First-principles data

r²SCAN gives a neutral W vacancy in NbWAlC in P-6m2 (32-atom cell) a mean radial shift ⟨Δr⟩ of the defect's first neighbours (negative if inward) of -0.039 Å and a largest atomic shift in the host crystal of 0.086 Å.
PBE+D3 gives the (100) surface of SrHBr in P4/nmm (8.4 Å film) a VBM depth below vacuum of 5.6 eV.
PBEsol gives SiGe in P$\bar{1}$ a lattice constant a of 3.925 Å, a unit cell dimension b of 6.806 Å and a cell length c of 6.806 Å.
PET-MAD-S 1.6 (machine-learned potential) predicts that β-molybdenum disilicide(0001) surface (8.8-Å-thick slab) has a surface formation energy of 1.9 J/m2.
PBE predicts that fluorine at the oxygen position (next to 3 Mg and 3 Zn) in MgZnO$_{2}$ (magnesium zinc oxide) in R$\bar{3}$m (1 out of 16) has an energy of substitution of 0.7 eV.
PBE+D3(BJ) gives AlInGa2O6 in R3 (remark: doubtful: it includes the strain energy of another functional's geometry) an AlGa$_{3}$O$_{6}$–AlIn$_{3}$O$_{6}$ mixing energy (R3 endmembers as reference) of 12.34 meV/atom.
PBEsol gives Cs$_{4}$F$_{2}$ICl in P4/m (remark: doubtful: the cell and its end members may not have kept one structure) a Cs$_{2}$FI–Cs$_{2}$FCl mixing energy (P4/mbm endmembers as reference) of 7.940 meV/atom.
HSE06@PBE predicts that an isolated sheet of WSeTe in P6$_{3}$mc (3-layer) (remark: doubtful: the step to a band edge, which was taken from another method's bands, may not hold here) has a calculated band gap E$_{g}$ of 0.8 eV.
PBEsol+D3(BJ) predicts that LiBiCl$_{2}$Br$_{2}$ in Cmmm has a formation energy from the elements of -1.3 eV per atom.
rigid-ion Morse (force field) predicts that orthorhombic perovskite strontium zirconate(001) surface in Pnma (5.8-Å-thick slab) (remark: doubtful) has a surface formation energy of 1.7 J/m2.
vdW-DF predicts that WMoTe$_{4}$ (tungsten molybdenum telluride) in Pm (remark: doubtful: it relaxed to a cell whose proportions differ from the given one's by over 8%) has a cell volume per atom of 30 Å3/atom.
PBEsol gives a (11$\bar{2}$0) slab of TiNiSi$_{4}$ (titanium nickel silicide) in R$\bar{3}$m (9.1-Å-thick slab) a calculated band gap E$_{g}$ of 0.0 eV.